When a complex of interstitial H and Sn on the Hf site (H(i)–Sn(Hf)) in monoclinic hafnium oxide (P2_1/c) (charge -1, atom: Sn with 7 O at 2.01 to 2.40 Å, part of the defect) is calculated with r²SCAN ΔSCF (remark: such values missed their lab check, which had only other elements), the Sn 3d core-level binding energy shift relative to substitutional Sn on the Hf site in charge state 0 is -0.36 eV, the initial-state component of the Sn 3d XPS chemical shift, referenced to tin substituting for hafnium in the 0 charge state is -0.31 eV and the final-state contribution to the Sn 3d core-level shift relative to Sn on the Hf site in charge state 0 is -0.05 eV.
When N on the O site (N(O)) in rutile tin dioxide (P4_2/mnm) (charge -1, atom: Sn with 1 N at 2.01 Å and 5 O at 2.09 to 2.10 Å, 2.0 Å from the defect) is calculated with r²SCAN ΔSCF (remark: such values missed their lab check, which had only other elements), the Sn 3d core-electron binding energy shift (ΔCEBE) relative to the pristine lattice is -0.88 eV, the initial-state contribution to the Sn 3d core-level shift relative to the perfect crystal is -0.78 eV and the final-state contribution to the Sn 3d core-level shift relative to the perfect crystal is -0.10 eV.
When a complex of a native O interstitial and Sn on the In site (O(i)–Sn(In)) in InGaZnO4 (IGZO) (P2/m) (Ga and Zn ordered in rows, charge +1, on the In site with 6 O at 2.15 to 2.21 Å and the O site with 1 Ga at 1.94 Å and 3 In at 2.21 to 2.23 Å, atom: Sn with 6 O at 2.05 to 2.13 Å, part of the defect) is calculated with PBEsol ΔSCF on r²SCAN geometries (remark: such values missed their lab check, which had only other elements), the Sn 3d core-level binding energy shift relative to substitutional Sn on the Ga site in charge state +1 is -0.30 eV.
When a complex of Sn on the Si site and F on the O site (Sn(Si)–F(O)) in α-quartz silica (charge +1, atom: Sn with 4 O at 1.88 to 2.24 Å, part of the defect) is calculated with HSE06 ΔSCF on r²SCAN geometries (remark: such values missed their lab check, which had only other elements), the Sn 3d core-level binding energy shift relative to substitutional Sn on the Si site in charge state 0 is 1.70 eV.
We ran HSE06 ΔSCF on r²SCAN geometries on a complex of Sn on the Zn site and Si on the Zn site (Sn(Zn)–Si(Zn)) in ZnO (zinc oxide) (charge +2, atom: Sn with 4 O at 2.10 to 2.58 Å, part of the defect) (remark: such values missed their lab check, which had only other elements) and found that its Sn 3d core-level binding energy shift relative to substitutional Sn on the Zn site in charge state +2 is -1.70 eV.